Simulation summary

CuInS2 (103)/Y2MoO6 (110) was studied in r2SCAN+rVV10, where its work of interfacial separation equals 0.84 J m-2, its minimum interfacial distance equals 2.11 angstrom and its interface dipole equals 0.42 eV.
6H SiC(0001)B on P-3m1 SrMg2N2(0001) was studied in r2SCAN+rVV10, where its work of interfacial separation equals 2.79 J m-2, its minimum interfacial distance equals 1.66 angstrom and its interface dipole equals 1.19 eV.
Within r2SCAN+rVV10, Fe (110) deposited on Nb2O5 (100) (remark: this method failed a lab check: a work of adhesion's change between two substrates) is found to have a work of separation (WoS) of 1.93 J m-2, a work of adhesion (limited to the metal's work of cohesion) of 1.93 J m-2 and a contact angle (CA) of 109 deg.
ZnTiO3 (10-14)/MgTi2O5 (001) was studied in r2SCAN+rVV10, where its work of interfacial separation equals 1.10 J m-2, its minimum interfacial distance equals 1.92 angstrom and its interface dipole equals 0.51 eV.
Within r2SCAN+rVV10, Pnma CaSc2O4(100) on Pmc21 InGaN2(010) [wurtzite (10-10)] is found to have a work of interfacial separation of 1.01 J m-2, a minimum interfacial distance of 1.88 angstrom and an interface dipole of -1.64 eV.
Within r2SCAN+rVV10, As (0001)/Fe2B (101) is found to have a work of interfacial separation of 1.52 J m-2, a minimum interfacial distance of 2.10 angstrom and an interfacial contact potential of 0.19 eV.
Within r2SCAN+rVV10, MgGeAs2 (100)/NbBO4 (100) is found to have a work of interfacial separation of 1.05 J m-2, a minimum interfacial distance of 1.96 angstrom and an interface dipole of -0.39 eV.
Co2FeAl (100)/LaCuOS (001) was studied in r2SCAN+rVV10 (remark: this method failed a lab check: work of separation), where its work of interfacial separation equals 2.55 J m-2.